r2SCAN ΔSCF on r2SCAN+rVV10 geometries gives a C atom (bonded to 3 H and C; 2.8 Å above the adsorbate-free surface's top heavy atom; one of 2 alike) of intact adsorbed tBuCOOH on clean (100) surface of TiN (at a coverage of 0.86/nm²) (remark: not checked against measurements; at best metastable, as a reacted form is lower) an initial-state part of the C 1s shift (relative to C bonded to 3 H and C in gaseous tBuCOOH, a mean over 3 such atoms, after adding the adsorbate-free surface's work function) of -0.01 eV. r2SCAN ΔSCF on r2SCAN+rVV10 geometries gives a C atom (in a molecule with no bond to the surface; bonded to O and Co; one of 6 alike) of intact adsorbed dicobalt hexacarbonyl tert-butylacetylene on α-cristobalite SiO2(101) with 4.9 Q³ silanols/nm² (at a coverage of 0.61/nm²) (remark: not checked against measurements) an initial-state part of the C 1s shift (relative to C bonded to O and Co in gaseous CCTBA, a mean over 6 such atoms) of 0.14 eV.